DFT results

r2SCAN + transition-state theory run on interstitial O in amorphous In-Ga-Zn oxide (In:Ga:Zn = 5:1:6), mean over sites (remark: a learned potential made the glass; not checked against measurements; it may sooner change its charge at most sites; a lower hop is often missed) finished: log10 ν for the lowest-barrier O–O bond handover to another pair of O, ν in s⁻¹, q = 0, at 100 °C = -0.9, log10 ν for the lowest-barrier O–O bond handover to another pair of O, ν in s⁻¹, q = 0, at 250 °C = 3.1, log10 ν for the lowest-barrier O–O bond handover to another pair of O, ν in s⁻¹, q = 0, at 400 °C = 5.4